rock salt gallium(III) arsenide [Fm-3m] by MACE-MPA-0 (machine-learned potential) => longitudinal wave velocity of the polycrystalline aggregate 4.382 km s⁻¹, transverse sound velocity v_t of the polycrystalline aggregate 2.364 km s⁻¹, Θ_D (elastic) 294.7 K [experiment: GaAs (F-43m): longitudinal speed of sound = 5.15 km/s (acoustic velocity for backward Brillouin scattering), transverse speed of sound = 3.35 km/s (single crystal, 300 K, piezoelectrically active shear mode); GaAs (cubic, F-43m): Debye temperature = 345 K (300 K)]